First-principles data

TiN/Al0.67Sc0.33N/TiN stack in short circuit ((0001)-oriented wurtzite film, Ti-terminated (111) electrodes), 8 cation planes thick, ordered alloy with zigzag chains of the rarer cation, rock-salt TiN strained to fit the film, abrupt single-domain model, with Mo in place of the metal of the electrode's first plane at its top interface, polarized toward the top interface, at the interface that the polarization points toward by r2SCAN+rVV10 (remark: not checked against measurements; the electrode is strained by up to 5.6%) -> distance from the film's outermost cations to the electrode's first plane 2.58 Å, buckling of the electrode's first plane 0.31 Å, Bader charge of the nearer half of the electrode -2.58 e/nm², mean Bader charge of the film's outermost N -2.21 e, greatest height of the film's N beyond its outermost cations -0.48 Å
wurtzite-phase AlN (0001) layer between two grounded Ru (0001) contacts, 8 cation planes thick, hcp Ru strained to fit the film, abrupt single-domain model, with 1/3 N removed for each outermost cation at its top interface, polarized toward the top interface, at the interface that the polarization points away from by r2SCAN+rVV10 (remark: not checked against measurements) -> distance from the film's outermost cations to the electrode's first plane 2.63 Å, buckling of the electrode's first plane 0.07 Å, Bader charge of the nearer half of the electrode 2.58 e/nm², mean Bader charge of the film's outermost N -2.10 e, greatest height of the film's N beyond its outermost cations 0.53 Å
a shorted capacitor of wurtzite AlN (0001) between Pt(111) electrodes, 8 cation planes thick, fcc Pt strained to fit the film, single domain, with 1/3 O added for each outermost cation at its top interface, polarized away from the top interface, at the interface that the polarization points toward by r2SCAN+rVV10 (remark: not checked against measurements; an electrode reconstructed; an interface reacted) -> distance from the film's outermost cations to the electrode's first plane 2.38 Å, buckling of the electrode's first plane 0.13 Å, Bader charge of the nearer half of the electrode -6.87 e/nm², mean Bader charge of the film's outermost N -2.36 e, greatest height of the film's N beyond its outermost cations -0.59 Å
ferroelectric Pca2_1 Hf0.5Zr0.5O2(001) film sandwiched between N-terminated ZrN(111) electrodes under short-circuit conditions, 8 cation planes thick, ordered alloy, rock-salt ZrN strained to fit the film, abrupt single-domain model, polarization counted from cubic fluorite, at the interface that the polarization points toward by r2SCAN+rVV10 (remark: not checked against measurements; the electrode is strained by up to 6.7%; an electrode reconstructed; the film reconstructed here) -> distance from the film's outermost cations to the electrode's first plane 2.45 Å, buckling of the electrode's first plane 1.73 Å, Bader charge of the nearer half of the electrode -1.77 e/nm², mean Bader charge of the film's outermost O -1.29 e, greatest height of the film's O beyond its outermost cations 0.54 Å
Mo/o-HfO2/Mo stack in short circuit ((001)-oriented Pca2_1 film, (110)-oriented metal), 8 cation planes thick, bcc Mo strained to fit the film, abrupt single-domain model, polarization counted from cubic fluorite, with 1/2 O removed for each outermost cation at its top interface, polarized away from the top interface, at the interface that the polarization points toward by r2SCAN+rVV10 (remark: not checked against measurements) -> distance from the film's outermost cations to the electrode's first plane 2.57 Å, buckling of the electrode's first plane 0.39 Å, Bader charge of the nearer half of the electrode -0.29 e/nm², mean Bader charge of the film's outermost O -1.25 e, greatest height of the film's O beyond its outermost cations 0.84 Å
a shorted capacitor of polar (Pca21) ZrO2 (001) between N-ended ZrN(111) electrodes, 8 cation planes thick, rock-salt ZrN strained to fit the film, single domain, polarization counted from cubic fluorite, at the interface that the polarization points away from by r2SCAN+rVV10 (remark: not checked against measurements; the electrode is strained by up to 6.2%; an electrode reconstructed; an interface reacted; the film reconstructed here) -> distance from the film's outermost cations to the electrode's first plane 3.49 Å, buckling of the electrode's first plane 3.01 Å, Bader charge of the nearer half of the electrode 2.23 e/nm², mean Bader charge of the film's outermost O -1.33 e, greatest height of the film's O beyond its outermost cations 3.71 Å
W/o-Hf0.5Zr0.5O2/W stack in short circuit ((001)-oriented Pca2_1 film, (110)-oriented metal), 8 cation planes thick, ordered alloy, bcc W strained to fit the film, abrupt single-domain model, polarization counted from cubic fluorite, with Mo in place of all the outermost cations and 1 O added for each outermost cation at its top interface, polarized away from the top interface, at the interface that the polarization points away from by r2SCAN+rVV10 (remark: not checked against measurements; the film reconstructed here) -> distance from the film's outermost cations to the electrode's first plane 2.90 Å, buckling of the electrode's first plane 0.29 Å, Bader charge of the nearer half of the electrode 9.18 e/nm², mean Bader charge of the film's outermost O -1.07 e, greatest height of the film's O beyond its outermost cations 1.76 Å
ferroelectric t-PbZr0.5Ti0.5O3(001) (P4mm) between (001)-oriented vanadium plates with no voltage across them, 17 cation planes thick, ending in (Zr,Ti)O2, ordered alloy, bcc V strained to fit the film, abrupt single-domain model, at the interface that the polarization points toward by r2SCAN+rVV10 (remark: not checked against measurements; the electrode is strained by up to 5.3%) -> distance from the film's outermost cations to the electrode's first plane 1.90 Å, buckling of the electrode's first plane 0.01 Å, Bader charge of the nearer half of the electrode 2.19 e/nm², mean Bader charge of the film's outermost O -1.32 e, greatest height of the film's O beyond its outermost cations -0.15 Å
a shorted capacitor of tetragonal (P4mm) PbZr0.5Ti0.5O3 (001) between Ag(001) electrodes, 16 cation planes thick, ending in (Zr,Ti)O2 below and PbO above, ordered alloy, fcc Ag strained to fit the film, single domain, polarized away from the top interface, at the interface that the polarization points toward by r2SCAN+rVV10 (remark: not checked against measurements; an interface reacted) -> distance from the film's outermost cations to the electrode's first plane 2.41 Å, buckling of the electrode's first plane 0.00 Å, Bader charge of the nearer half of the electrode -1.52 e/nm², mean Bader charge of the film's outermost O -1.26 e, greatest height of the film's O beyond its outermost cations -0.36 Å
short-circuited Pt(111)/wurtzite Al0.67Sc0.33N(0001)/Pt(111) capacitor, 8 cation planes thick, ordered alloy with zigzag chains of the rarer cation, fcc Pt strained to fit the film, abrupt single-domain model, with Ta in place of the metal of the electrode's first plane at its top interface, polarized toward the top interface, at the interface that the polarization points away from by r2SCAN+rVV10 (remark: not checked against measurements; an electrode reconstructed) -> distance from the film's outermost cations to the electrode's first plane 2.57 Å, buckling of the electrode's first plane 0.41 Å, Bader charge of the nearer half of the electrode 0.15 e/nm², mean Bader charge of the film's outermost N -1.82 e, greatest height of the film's N beyond its outermost cations 0.50 Å
W/o-HfO2/W stack in short circuit ((001)-oriented Pca2_1 film, (110)-oriented metal), 10 cation planes thick, bcc W strained to fit the film, abrupt single-domain model, polarization counted from cubic fluorite, at the interface that the polarization points away from by r2SCAN+rVV10 (remark: not checked against measurements) -> distance from the film's outermost cations to the electrode's first plane 2.79 Å, buckling of the electrode's first plane 0.24 Å, Bader charge of the nearer half of the electrode 3.22 e/nm², mean Bader charge of the film's outermost O -1.25 e, greatest height of the film's O beyond its outermost cations 1.48 Å